Simulation summary

Formula & Space group & System & Theory & Remark & E_surf [J/m²] \\
\hline
Tl₂SrTiS₄(010) surface & P2₁2₁2, orthorhombic & - & r²SCAN+rVV10 & - & 0.38 \\
GdCr₂SbO₆(112̄) surface & Pc, monoclinic & - & r²SCAN & may be polar & 1.36 \\
Zn₂GeSiSb₄(001) surface & I4̄, tetragonal & - & r²SCAN & may be polar & 0.67 \\
Ca₂OCl₂(211) surface & Ibam, orthorhombic & - & r²SCAN & - & 0.49 \\
Rh3AlBi2 & P-62m & (10-10) surface & r²SCAN+rVV10 & - & 1.00 \\
Nb₂MoTcB₆(001) surface & Amm2, orthorhombic & - & r²SCAN & - & 2.44 \\
BeSiB₂As₄(121) surface & I4̄, tetragonal & - & r²SCAN & - & 1.20 \\
HgCdTe₂(011̄5) surface & R3m, rhombohedral & - & r²SCAN & may be polar & 0.28 \\
Cu2In9N8 & I-4m2 & (001) surface & r²SCAN & - & 1.05 \\
LaInBiSb(100) surface & C2/m, monoclinic & - & r²SCAN+rVV10 & - & 0.88 \\
YSc2O4 & Cmcm & (023) surface & r²SCAN & - & 1.26 \\
V3CrCoB4 & Cm & (001) surface, no spin & r²SCAN & - & 3.86 \\
InGaSe2 & P63mc & (10-13) surface & r²SCAN+rVV10 & may be polar & 0.68 \\
Na2InAlSn4 & P21 & (120) surface & r²SCAN & may be polar & 0.55 \\
ThCuPSe & P3m1 & (11-20) surface & r²SCAN & - & 0.89 \\
ReB2-type RuB₂(101̄1) surface & - & - & r²SCAN & - & 2.48 \\
Ag2Be17S18 & P-4m2 & (102) surface & r²SCAN & - & 0.79 \\
C15 ZrCr2 & Fd-3m & (311) surface, no spin & GGA-PBEsol & - & 2.84 \\
KInSb₄(001) surface & C2, monoclinic & - & r²SCAN+rVV10 & may be polar & 0.44 \\
Hg₂PoSe(101) surface & P2/m, monoclinic & - & r²SCAN+rVV10 & - & 0.26 \\
Zr8N7 & C2/m & (221) surface & r²SCAN & - & 1.63 \\
MgAl₂Te₄(102) surface & I4̄, tetragonal & - & r²SCAN & - & 0.45 \\
KNaSb₂Se₂S₂(102̄) surface & P1, triclinic & - & r²SCAN+rVV10 & - & 0.26 \\
ScTi₂Ru₃(202̄1) surface & P3̄m1, trigonal & - & r²SCAN & - & 2.73 \\
Cu₂InAlSe₃S(11̄0) surface & P1, triclinic & - & r²SCAN & - & 0.46 \\
Al₂CN(100) surface & Pm, monoclinic & - & r²SCAN & - & 0.28 \\
Ta4C3P & P63/mmc & (0001) surface & r²SCAN+rVV10 & - & 2.39 \\
Li3Mn3Sn2 & Cmmm & (130) surface & r²SCAN & - & 0.87 \\
Ir₂B(101) surface & P4₂/mnm, tetragonal & - & r²SCAN & perhaps lowered by a distortion & 1.46 \\
Li₂Cd₃GeTe₄S₂(110) surface & P1, triclinic & - & r²SCAN & - & 0.30 \\
Tm₅Pb₃Ge(010) surface & C2/m, monoclinic & - & r²SCAN & - & 1.02 \\
Cu₂ZnSiSe₂S₂(100) surface & C2, monoclinic & - & r²SCAN & may be polar & 1.13 \\